Task: estimate the HSE result for a phosphorus dopant on an oxygen site (P_O) in α-quartz SiO₂ (remark: this charge state isn't settled).
Answer: distance from the P atom to its nearest neighbour, O (charge +5) 1.69 Å, displacement of the P atom from the lattice site (charge +5) 1.65 Å, distance from the P atom to its nearest neighbour, O (charge +3) 1.79 Å, displacement of the P atom from the lattice site (charge +3) 1.46 Å, distance from the P atom to its nearest neighbour, O (charge +2) 1.84 Å and displacement of the P atom from the lattice site (charge +2) 1.07 Å

Q: What does HISS give for a nickel substitutional (Ni_C) in C in Fd3̄m, no. 227 (spin magnetic moments of 1 and 2 μB in charge states +1 and 0, respectively) (remark: the spin is unsure)?
A: The mass-weighted displacement ΔQ between the charge states (+1/0) is 0.94 amu^½ Å and the largest displacement of an atom between the charge states (+1/0) is 0.10 Å.

Q: What does HSE06 on r²SCAN geometries give for a Zn atom (bonded to 4 O; 3.33 Å from the defect) at interstitial H (charge +1; as a hydroxyl; nearest metals In at 2.4 Å, In at 2.6 Å, Zn at 2.8 Å, Zn at 2.8 Å and Ga at 2.8 Å) in InGaZnO₄ (amorphous, quench rate = 270 K/ps) (remark: such values missed their lab check; a learned potential made the glass; the sign means little, as η is near 1)?
A: The quadrupole coupling C_Q of ⁶⁷Zn is -24.7 MHz.

Task: estimate the r²SCAN+rVV10 result for the reaction MoO2Cl2 → MoO2Cl* + Cl* at a full inhibitor layer of methanethiol (bound by MeSH → CH3S* + ½ H2; 7.8 per nm²), less one molecule per cell, on clean Mo(110) surface (in-plane cell area 1.54 nm²).
Answer: reacting Mo-Cl distance at the transition state (shorter of two) 2.66 Å and reacting Mo-Cl distance at the transition state (longer of two) 2.91 Å

Task: estimate the r²SCAN+rVV10 result for a surface O atom (bonded to H and Al, and to Ta of the adsorbate; 0.6 Å below the adsorbate-free surface's top heavy atom) beside reacted Ta(NMe2)5 (turned into C10H31N5Ta (with H from the slab, on O)) on amorphous Al₂O₃ surface at a coverage of 7.2 OH per nm² (coverage 0.45 × 10¹⁴ cm⁻²) (remark: one small patch, and a learned potential made the glass; the surface is metastable, as it has a lower form; other products may be lower).
Answer: bond length O-H 0.97 Å, bond length O-Al 1.93 Å and bond length O-Ta (to the adsorbate) 2.19 Å

Task: estimate the transition-state theory on r²SCAN+rVV10 (no better than guessing on published processes) result for the initial uptake of HfCl4 with no inhibitor on clean iridium (111) versus OH-terminated amorphous SiO₂ (4.1 OH/nm²) (gas-phase precursor at a pressure of 10 Pa) (remark: this method missed its lab check on sticking probabilities; first steps on ideal surfaces, not a film's selectivity; one patch of a glass that a learned potential made; the slab has a lower form; this approach missed its lab check on selectivity; uptake on Ir(111) may be too high).
Answer: log10 of the uptake rate on Ir(111) over that on SiO2 (150 °C) 0.0, log10 of the uptake rate on Ir(111) over that on SiO2 (250 °C) 0.0 and log10 of the uptake rate on Ir(111) over that on SiO2 (350 °C) 0.0

Task: estimate the optB88-vdW//r²SCAN+rVV10 result for tetrakis(ethylmethylamido)hafnium adsorbed on a full inhibitor layer of trimethoxy(propyl)silane (bound by Si(nPr)(OMe)3 → SiC6H15O3* + ½ H2; 1.9 per nm²) on clean Ru(0001) surface (in-plane cell area 1.57 nm²) (remark: not checked against measurements).
Answer: molecular adsorption energy (negative if bound) -1.15 eV

Q: What does HSE06-D3(BJ)//r²SCAN+rVV10 give for the reaction Ru(tmm)(CO)3 → Ru(tmm)(CO)2* + CO (Ru(tmm)(CO)3 = tricarbonyl(trimethylenemethane)ruthenium) at a full inhibitor layer of butylphosphonic acid (bound by BuPO3H2 + OH* → PC4H10O3* + H2O; 1.4 per nm²), less one molecule per cell, on amorphous WO3 with 4.1 OH per nm² (a model of tungsten's native oxide) (1.46 nm² cell) (remark: not checked against measurements; one patch of a glass that a learned potential made)?
A: The reaction energy (from the separated reactants to the adsorbed products) is 0.48 eV and the reaction energy (from the separated reactants to the separated products) is 0.78 eV.

Task: estimate the PBEsol + transition-state theory with r²SCAN vibrations result for Al-Y divacancy in Al₃Y in P6₃/mmc, no. 194 (remark: the same calculation in r2SCAN missed its lab check on diffusion in compounds; a lower path may exist).
Answer: log10 of the defect's own diffusion coefficient in cm²/s at 300 °C (along c) -16.6

Task: estimate the optB88-vdW//rev-vdW-DF2 result for the reaction HMe-amd* → Me-amd* + H* on Al/Ni-terminated NiAl(110) (HMe-amd: N,N'-dimethylacetamidine, Me-amd: N,N'-dimethylacetamidinate) (remark: not checked against measurements).
Answer: reaction energy (each species adsorbed separately) -0.39 eV

Q: What does dielectric-dependent r²SCAN hybrid on r²SCAN geometries give for the Frank partial of interstitial type in BN in F4̄3m, no. 216 ((111) stacking fault bounded by 1/3⟨111⟩ partials running along ⟨110⟩, minimum-energy core found, arrayed dipoles with a core-to-core spacing of 12 Å) (remark: the same calculation in HSE06 missed its lab check; the cell has little or no gap, so it may not be converged)?
A: The highest filled level above the bulk valence band (over both cores, with a bulk gap of 6.68 eV) is 2.49 eV and the lowest empty level above the bulk valence band (over both cores, with a bulk gap of 6.68 eV) is 4.26 eV.

Q: What does HSE06 on r²SCAN geometries give for an O atom (neighbours Ga at 1.80 Å (which has 3 O), Zn at 1.94 Å (4 O), Zn at 2.00 Å (5 O); 3.05 Å from the defect) at an O vacancy (charge +1; the missing O was bonded to 2 Ga and 1 Zn; nearest metals Ga at 1.4 Å, Ga at 1.7 Å, Zn at 2.6 Å, Zn at 3.1 Å and Zn at 3.2 Å) in a-GaZnO (Ga:Zn = 1:5) (remark: a learned potential made the glass; the structure isn't a minimum in HSE06; this form is never the stable one in HSE06)?
A: The net s spin on the atom (in its PAW sphere) is 0.003 electrons and the net p spin on the atom (in its PAW sphere) is 0.064 electrons.

Q: What does HSE06 on r²SCAN geometries give for an In atom (bonded to 6 O; 3.23 Å from the defect) at an O vacancy holding one H (charge +1; as H on metal; the missing O was bonded to 1 In and 2 Ga; nearest metals Ga at 1.8 Å, In at 2.0 Å, Ga at 2.7 Å, Ga at 3.0 Å and In at 3.2 Å) in a-InGaO (In:Ga = 1:1) (remark: such values missed their lab check, which had only other elements; a learned potential made the glass)?
A: The quadrupole coupling C_Q of ¹¹⁵In is 189 MHz.

Task: estimate the LAK on r²SCAN geometries result for a Ga atom (with a share of the trapped electrons; neighbours O at 1.86, 1.86 and 2.10 Å; nearest metal Ga at 2.38 Å; 2.36 Å from the defect) at interstitial H (charge -1; as a hydroxyl; nearest metals Ga at 2.4 Å, Ga at 2.4 Å, Ga at 2.5 Å, Ga at 2.5 Å and Ga at 2.6 Å) in a-GaZnO (Ga:Zn = 2:1) (remark: such values missed their lab check; a learned potential made the glass; metals trap two of the electrons, and in HSE06 such forms are almost never as stable as charge +1).
Answer: quadrupole coupling C_Q of ⁷¹Ga 35.1 MHz and field-gradient asymmetry η 0.16

Q: What does r²SCAN+rVV10 give for a loss peak (mostly the O-H stretch of OH bonded to Hf) in the infrared difference spectrum (after less before, reacting groups only, field normal to the surface, 20 cm-1 line width) of the step O-H* + HfI4 → O-HfI3* + HI on hydroxylated monoclinic HfO₂(1̄11) slab carrying 2.3 bridging and 2.3 terminal OH groups per square nanometer (1.3 nm² per periodic cell) (remark: such values missed their lab check in r2SCAN+rVV10; the product may have lower forms)?
A: The harmonic wavenumber is 3811 cm-1.

Task: estimate the HSE06-D3(BJ)//r²SCAN+rVV10 result for the reaction Sn(hfac)4* → Sn vacancy + Sn(hfac)4(g) at a top Sn atom (originally bonded to 5 O and 1 F) on rutile SnO₂(110) fluorinated to a coverage of 9.3 F atoms/nm² (1.29 nm² slab cell) (remark: not checked against measurements; a state may be metastable; crowded by its periodic images; sensitive to the slab's thickness; the last uptake includes an O atom's return to its site).
Answer: desorption energy of the etch product 1.33 eV

Q: What does r²SCAN+rVV10 give for ZrO₂ with the monoclinic P21/c structure and dual cation substitution by Ga (6.25%) and Ta (6.25%) (no applied stress, one SQS realization with cell contents Zr₂₈Ga₂Ta₂O₆₄) (remark: not checked against measurements)?
A: The mean optical permittivity is 4.89.

Task: estimate the HSE06 on r²SCAN+rVV10 geometries result for Ti-doped polar orthorhombic Hf₀.₅Zr₀.₅O₂ (Pca2₁) with Ti on 6.25% of cation sites (0% biaxial strain relative to the polar phase's (111) plane, lowest-energy orientation for this phase, one Hf₁₅Zr₁₅Ti₂O₆₄ SQS cell) (remark: not checked against measurements).
Answer: energy relative to the polar Pca21 film 0.0 meV per formula unit

Task: estimate the r²SCAN+rVV10 on r²SCAN geometries result for an extra Cd atom in organosilicate glass (SiCOH) with CH2 as a quarter of its bridges (charge +1, Fermi level at mid-gap, mean over cells' lowest sites) (remark: not checked against measurements; the glass is a bond-switching model).
Answer: solution energy (against bulk Cd) 2.22 eV and solution energy (against a free Cd atom) 0.89 eV

Q: What does HISS give for interstitial C near the interface of SiO2 on 4H-SiC(11-20) (0.9 Å into the amorphous SiO2 from interface 1, bonded to 1 C + 1 O at charge +2, bonded to 1 O at charge -2, Fermi level at the VBM of 4H-SiC, against graphite) (remark: one site in one model; includes a wider rearrangement of the stack; the defect moves or rebonds away from this site; not checked against measurements)?
A: The formation energy (charge 0) is 1.16 eV.

Task: estimate the rev-vdW-DF2 result for the reaction CCHNC* → CHC* + CN* on Co/Si-terminated CoSi(100) (remark: not checked against measurements).
Answer: reaction energy (each species adsorbed separately) 0.42 eV

Task: estimate the r²SCAN+rVV10 result for an isolated slab with 6 metal-atom layers built from bulk non-polar Pbcn ZrO₂ in the (100) orientation (orientation referred to a 5.0 Å × 5.6 Å × 5.2 Å cell, in-plane strain εxx = εyy = +3%, uncovered faces) (remark: not checked against measurements; the Pbcn crystal isn't quite a minimum).
Answer: effective coordination number in cation layer 1 (counted from the surface, mean of both faces) 4.6, effective coordination number in cation layer 2 (counted from the surface, mean of both faces) 5.9 and effective coordination number in cation layer 3 (counted from the surface, mean of both faces) 5.9

Task: estimate the optB86b-vdW on r²SCAN geometries result for vacancy-assisted tungsten migration in TiN in Fm3̄m, no. 225 (substitutional on the Ti site, paired with V_Ti) (remark: not checked against measurements).
Answer: solute-vacancy binding energy (positive if they attract) 0.24 eV

Q: What does HSE06 + Boltzmann transport with a constant mean free path give for cubic Ti₂C (r²SCAN geometry) (remark: not checked against measurements)?
A: The transverse orbital magnetoresistance Δρ/ρ (averaged over three axes, with field times mean free path at 100 T nm) is 2.7 %, the transverse orbital magnetoresistance Δρ/ρ (averaged over three axes, with field times mean free path at 1000 T nm) is 55 %, the longitudinal orbital magnetoresistance Δρ/ρ (averaged over three axes, with field times mean free path at 100 T nm) is 0.97 % and the longitudinal orbital magnetoresistance Δρ/ρ (averaged over three axes, with field times mean free path at 1000 T nm) is 11 %.